We ran PBE on CaRh₂O₄ (No. 227) ([001], [110] shear strain component = +4.5%) and found that its average nearest-neighbor distance ⟨dNN⟩ is 2.094 Å, its minimum first-shell distance around O is 2.069 Å and its maximum first-shell bond length around oxygen is 2.257 Å.

We ran PBE on Ba2CdB6O12 (R-3) (+1.5% shear strain between [1-100] and [0001]) and found that its average nearest-neighbor distance ⟨dNN⟩ is 1.544 Å, its minimum first-shell distance around Ba is 2.796 Å and its maximum first-shell bond length around barium is 3.014 Å.

When Sr3CuFe2O6 (P4/mmm) (+1.6% biaxial strain in the (001) plane, other dimensions held) is calculated with PBEsol, the average nearest-neighbor distance ⟨dNN⟩ is 2.114 Å, the minimum first-shell distance around O is 1.958 Å and the maximum first-shell bond length around oxygen is 1.960 Å.

We ran PBE on InAlPSb (No. 156) (constrained to the GaAlPSb lattice) and found that its average nearest-neighbor distance ⟨dNN⟩ is 2.486 Å and its mean In-site bond distance (CN = 4) is 2.632 Å.

We ran PBE on InGa₅P₆ (No. 8) ([100], [001] shear strain component = +1.2%) and found that its average nearest-neighbor distance ⟨dNN⟩ is 2.394 Å, its minimum first-shell distance around In is 2.512 Å and its maximum first-shell bond length around indium is 2.549 Å.

When a sheet of WZrS3Se is calculated with PBEsol, the average nearest-neighbor distance ⟨dNN⟩ is 2.457 Å, the distance between the outermost atomic planes is 3.301 Å, the lattice constant a is 3.330 Å, the lattice parameter b is 5.893 Å and the mean Zr-site bond distance (CN = 6) is 2.564 Å.

We ran PBE on LaYAl₂O₆ (No. 155) (-1.5% biaxial strain parallel to (0001), zero out-of-plane strain) and found that its average nearest-neighbor distance ⟨dNN⟩ is 1.982 Å, its minimum first-shell distance around O is 1.886 Å and its maximum first-shell bond length around oxygen is 1.907 Å.

We ran PBEsol on delafossite ScCuO₂ (No. 166) (uniaxial [0001] strain of +2.4%, laterally clamped) and found that its average nearest-neighbor distance ⟨dNN⟩ is 1.919 Å, its minimum first-shell distance around Sc is 2.128 Å and its maximum first-shell bond length around scandium is 2.128 Å.

We ran PBE on NiRu (No. 123) (constrained to the NiFe lattice) and found that its average nearest-neighbor distance ⟨dNN⟩ is 2.513 Å and its mean Ru-site bond distance (CN = 12) is 2.520 Å.

When Zr3Si3N8 (Pm) (on the lattice of Ge3Si3N8) is calculated with PBE, the average nearest-neighbor distance ⟨dNN⟩ is 1.781 Å and the mean Zr-site bond distance (CN = 4) is 2.009 Å.

When an isolated sheet of Zr₂S₃Se is calculated with PBEsol, the average nearest-neighbor distance ⟨dNN⟩ is 2.564 Å, the distance between the outermost atomic planes is 3.069 Å, the lattice constant a is 3.658 Å, the lattice parameter b is 6.334 Å and the mean Zr-site bond distance (CN = 6) is 2.581 Å.

We ran PBE on Hf₃VCN₃ (No. 107) (+1% biaxial strain parallel to (001), zero out-of-plane strain) (remark: doubtful) and found that its average nearest-neighbor distance ⟨dNN⟩ is 2.192 Å, its minimum first-shell distance around V is 2.076 Å and its maximum first-shell bond length around vanadium is 2.432 Å.

We ran PBEsol on PtNi₃Si₄ (No. 146) (-4.5% biaxial strain parallel to (0001), zero out-of-plane strain) and found that its average nearest-neighbor distance ⟨dNN⟩ is 2.307 Å, its minimum first-shell distance around Pt is 2.392 Å and its maximum first-shell bond length around platinum is 2.741 Å.

We ran PBEsol on an isolated sheet of In₂SbAsSe₃Te₃ and found that its average nearest-neighbor distance ⟨dNN⟩ is 2.721 Å, its distance between the outermost atomic planes is 6.870 Å, its lattice constant a is 4.087 Å, its lattice parameter b is 7.023 Å and its mean In-site bond distance (CN = 4) is 2.806 Å.

When rutile SnO₂ (No. 136) ([100], [001] shear strain component = +1.12%) is calculated with PBEsol, the average nearest-neighbor distance ⟨dNN⟩ is 2.067 Å, the minimum first-shell distance around Sn is 2.067 Å and the maximum first-shell bond length around tin is 2.077 Å.

We ran PBE on an isolated sheet of Ti₄SSe₇ and found that its average nearest-neighbor distance ⟨dNN⟩ is 2.523 Å, its distance between the outermost atomic planes is 3.151 Å, its lattice constant a is 3.524 Å, its lattice parameter b is 12.17 Å and its mean Ti-site bond distance (CN = 6) is 2.547 Å.

We ran PBEsol on InScO₃ (No. 8) (constrained to the InGaO₃ lattice) and found that its average nearest-neighbor distance ⟨dNN⟩ is 1.997 Å and its mean first-shell distance at the Sc site is 2.027 Å.

We ran r2SCAN on HfPd (No. 63) (constrained to the HfAl lattice) and found that its average nearest-neighbor distance ⟨dNN⟩ is 2.745 Å and its mean Pd-site bond distance (CN = 11) is 2.914 Å.

When Sr₂HfZrO₆ (No. 87) (constrained to the Sr₂HfTiO₆ lattice) is calculated with LDA, the average nearest-neighbor distance ⟨dNN⟩ is 2.097 Å and the mean Zr-site bond distance (CN = 6) is 2.026 Å.

We ran rev-vdW-DF2 on h-BN (No. 194) ([1-100], [11-20] shear strain component = +5.4%) and found that its average nearest-neighbor distance ⟨dNN⟩ is 1.431 Å, its minimum first-shell distance around B is 1.431 Å and its maximum first-shell bond length around boron is 1.471 Å.

We ran PBEsol on RePdAgIn (No. 216) (constrained to the MnPdAgIn lattice) and found that its average nearest-neighbor distance ⟨dNN⟩ is 2.770 Å and its mean Re-site bond distance (CN = 8) is 2.770 Å.

When CuTe₂I (No. 14) ([001], [010] shear strain component = +6.75%) is calculated with r2SCAN+D3(BJ), the average nearest-neighbor distance ⟨dNN⟩ is 2.555 Å, the minimum first-shell distance around Cu is 2.533 Å and the maximum first-shell bond length around copper is 2.654 Å.

We ran PBEsol on a sheet of ZrSe2 and found that its average nearest-neighbor distance ⟨dNN⟩ is 2.676 Å, its distance between the outermost atomic planes is 3.162 Å, its lattice constant a is 3.740 Å and its mean Zr-site bond distance (CN = 6) is 2.676 Å.

When an isolated sheet of LiCuBr₂ (uniaxially strained in-plane by +1%, normal to a shortest lattice vector, remaining dimensions unchanged) is calculated with PBE, the average nearest-neighbor distance ⟨dNN⟩ is 2.522 Å, the distance between the outermost atomic planes is 2.774 Å, the minimum first-shell distance around Cu is 2.522 Å and the maximum first-shell bond length around copper is 2.526 Å.

We ran PBE on Ba₃Ti₂SnO₉ (No. 123) (+2.4% biaxial strain parallel to (100), zero out-of-plane strain) and found that its average nearest-neighbor distance ⟨dNN⟩ is 2.209 Å, its minimum first-shell distance around Ba is 2.873 Å and its maximum first-shell bond length around barium is 3.025 Å.

When GeSnO₂ (No. 36) (constrained to the CdSnO₂ lattice) is calculated with rVV10, the average nearest-neighbor distance ⟨dNN⟩ is 2.015 Å and the mean Ge-site bond distance (CN = 4) is 2.196 Å.

We ran PBE on hexagonal-diamond Ge (No. 194) ([11-20], [0001] shear strain component = +1.2%) and found that its average nearest-neighbor distance ⟨dNN⟩ is 2.490 Å, its minimum first-shell distance around Ge is 2.490 Å and its maximum first-shell bond length around germanium is 2.508 Å.

We ran PBE on In₃Ga₃As₅Sb (No. 6) ([001], [010] shear strain component = +2.25%) and found that its average nearest-neighbor distance ⟨dNN⟩ is 2.567 Å, its minimum first-shell distance around Ga is 2.502 Å and its maximum first-shell bond length around gallium is 2.645 Å.

We ran PBEsol on GeWO₅ (No. 6) (constrained to the SnWO₅ lattice) and found that its average nearest-neighbor distance ⟨dNN⟩ is 1.833 Å and its mean Ge-site bond distance (CN = 5) is 2.003 Å.

We ran PBEsol on an isolated sheet of VNbTe₄ and found that its average nearest-neighbor distance ⟨dNN⟩ is 2.721 Å, its distance between the outermost atomic planes is 3.674 Å, its lattice constant a is 3.590 Å, its lattice parameter b is 6.179 Å and its mean V-site bond distance (CN = 6) is 2.711 Å.

We ran PBE on TaTiSiGe (No. 25) (constrained to the ZrTiSiGe lattice) and found that its average nearest-neighbor distance ⟨dNN⟩ is 2.652 Å and its mean Ta-site bond distance (CN = 12) is 2.944 Å.

We ran PBE+D3(BJ) on TaVS5 (Pmm2) (+0.75% shear strain between [100] and [010]) and found that its average nearest-neighbor distance ⟨dNN⟩ is 2.237 Å, its minimum first-shell distance around Ta is 2.342 Å and its maximum first-shell bond length around tantalum is 2.395 Å.